Calculated properties

Within GGA-PBEsol, Mg2Zn3SSe4 (Imm2) (remark: without LO-TO splitting) is found to have a top zone-centre optical mode of 361 cm⁻¹.
Au2Sr4N (#139) was studied in SevenNet-0 (machine-learned potential) (remark: without LO-TO splitting), where its top zone-centre optical mode equals 260 cm⁻¹.
CrRh2 (P63/mmc) was studied in GGA-PBEsol (remark: without LO-TO splitting), where its top zone-centre optical mode equals 351 cm⁻¹.
Within SevenNet-l3i5 (machine-learned potential), SnInPd2Sr (#129) (remark: without LO-TO splitting) is found to have a top zone-centre optical mode of 153 cm⁻¹.
Within PET-OMat-S (machine-learned potential), Co5TaTi4 (#123) (remark: without LO-TO splitting) is found to have a top zone-centre optical mode of 303 cm⁻¹.
Within Stillinger-Weber (force field), Cd2Zn2S3Se (R3m) (remark: without LO-TO splitting) is found to have a top zone-centre optical mode of 431 cm⁻¹.
Hf2NiCu3Ga2 (P3m1) was studied in GGA-PBEsol (remark: without LO-TO splitting), where its top zone-centre optical mode equals 239 cm⁻¹.
Within MACE-MPA-0 (machine-learned potential), AlIr2TiY (#119) (remark: without LO-TO splitting) is found to have a top zone-centre optical mode of 326 cm⁻¹.